Task: estimate the PBEsol ΔSCF on r2SCAN+rVV10 geometries result for a surface Ta atom (bonded to 5 N, and to Zn and C of the adsorbate; 0.6 Å below the adsorbate-free surface's top heavy atom; one of 2 alike) beside intact adsorbed ZnEt2 on adsorbate-free cubic-phase TaN(100) with structural distortion (coverage 0.65 per nm²) (remark: its lab check passed, but had no case like this; the thin slab distorts; the surface is metastable, as it has a lower form; the slab is probably too thin, so it may be 0.4 eV off; its calibration, in a metal, may not carry over).
Answer: Ta 4f7/2 core-level binding energy (CLBE, Fermi-level reference, aligned to one measured peak) 23.71 eV

Q: What does RPBE ΔSCF on r2SCAN+rVV10 geometries give for a surface Ta atom (bonded to 10 Ta, and to Cl and Ta of the adsorbate; 0.1 Å above the adsorbate-free surface's top heavy atom; one of 2 alike) beside reacted TaCl5 (split into Cl3Ta (on Ta) and 2 × Cl (on Ta)) on pristine Ta(110) (coverage 0.81 per nm²) (remark: its lab check passed, but had no case like this; other products may be lower)?
A: The Ta 4f7/2 core-level binding energy (CLBE, Fermi-level reference, aligned to one measured peak) is 22.03 eV and the Ta 4f7/2 chemical shift referenced to the substrate's own Ta 4f7/2 line is 0.46 eV.